First-principles data

* ZrTi$_2$Ni in Cmcm: r²SCAN density 6.02 g/cm³, energy above competing phases 44 meV/atom, cohesive energy 5.12 eV/atom, states at Fermi level 1.18 per eV per atom
* KCaLaGd2Y2O5Cl6 in Cm: r²SCAN density 3.90 g/cm³, energy above competing phases 77 meV/atom, cohesive energy 5.58 eV/atom
* Co$_2$NiGa$_3$ in P$\bar{3}$m1: r²SCAN density 9.03 g/cm³, energy above competing phases 22 meV/atom, cohesive energy 4.02 eV/atom, states at Fermi level 0.31 per eV per atom
* RuSi$_2$O$_6$ in P2$_1$: r²SCAN density 3.81 g/cm³, energy above competing phases 77 meV/atom, cohesive energy 5.97 eV/atom, states at Fermi level 0.12 per eV per atom
* VTeF in P4$_2$/mmc: r2SCAN+rVV10 density 5.53 g/cm³, energy above competing phases 106 meV/atom, cohesive energy 4.47 eV/atom, states at Fermi level 0.64 per eV per atom
* Ba5GeN2 in Pnma: r²SCAN density 5.30 g/cm³, energy above competing phases 90 meV/atom, cohesive energy 3.51 eV/atom
* HgBe$_4$Se$_5$ in I$\bar{4}$: r2SCAN+rVV10 density 5.54 g/cm³, energy above competing phases 35 meV/atom, cohesive energy 3.75 eV/atom
* NbNi in R-3m, no spin: r²SCAN density 9.00 g/cm³, cohesive energy 5.75 eV/atom, states at Fermi level 1.087 per eV per atom
* (AsF$_3$)(BF$_3$) in P2$_1$: r2SCAN+rVV10 density 2.67 g/cm³, energy above competing phases 13 meV/atom, cohesive energy 4.48 eV/atom
* Mg$_2$CrAu in C2/m: r²SCAN density 6.45 g/cm³, energy above competing phases 233 meV/atom, cohesive energy 2.73 eV/atom, states at Fermi level 0.41 per eV per atom
* Ni$_3$NbO$_6$ in P2$_1$/c: r2SCAN+U density 5.78 g/cm³, energy above competing phases 69 meV/atom
* W$_3$Sn$_2$ in P2$_1$/m: r²SCAN density 12.59 g/cm³, energy above competing phases 97 meV/atom, cohesive energy 5.99 eV/atom, states at Fermi level 0.43 per eV per atom
* Be$_3$Sb$_2$P$_4$ in C2/m: r2SCAN+rVV10 density 3.75 g/cm³, energy above competing phases 67 meV/atom, cohesive energy 3.72 eV/atom
* barium cuprate in I4$_1$/amd: r2SCAN+U density 5.85 g/cm³, energy above competing phases -24 meV/atom
* CrSn$_3$P$_4$ in P1: r2SCAN+rVV10 density 5.50 g/cm³, energy above competing phases 60 meV/atom, cohesive energy 3.69 eV/atom, states at Fermi level 0.26 per eV per atom
* Ca$_2$Pd$_3$Ge in R$\bar{3}$m: r²SCAN density 6.99 g/cm³, energy above competing phases -17 meV/atom, cohesive energy 4.20 eV/atom, states at Fermi level 0.26 per eV per atom
* YGe3N5 in P21/c: r²SCAN density 5.20 g/cm³, energy above competing phases 138 meV/atom, cohesive energy 4.84 eV/atom
* ordered CoSn$_{0.5}$Ge$_{0.5}$ in P2$_1$/c: r²SCAN density 8.81 g/cm³, energy above competing phases 98 meV/atom, cohesive energy 4.10 eV/atom, states at Fermi level 0.63 per eV per atom
* Ba$_3$MoS$_6$ in P$\bar{1}$: r²SCAN density 3.62 g/cm³, energy above competing phases 206 meV/atom, cohesive energy 4.51 eV/atom
* CsFe$_3$Ti$_3$F$_{22}$ in P1: r2SCAN+U density 2.86 g/cm³, energy above competing phases 64 meV/atom
* SbS2 in C2/m: r2SCAN+rVV10 density 4.30 g/cm³, energy above competing phases 7 meV/atom, cohesive energy 3.24 eV/atom
* Ba$_3$Sn$_3$Bi$_4$ in R$\bar{3}$m: r²SCAN density 7.03 g/cm³, energy above competing phases 130 meV/atom, cohesive energy 3.07 eV/atom, states at Fermi level 0.40 per eV per atom
* LiSc$_2$VN$_4$ in C2/m, NSP calculation: r²SCAN density 3.66 g/cm³, cohesive energy 5.60 eV/atom
* TiSbO$_2$(CO$_3$) in Cmcm: r2SCAN+U+rVV10 density 3.81 g/cm³, energy above competing phases 152 meV/atom, states at Fermi level 0.04 per eV per atom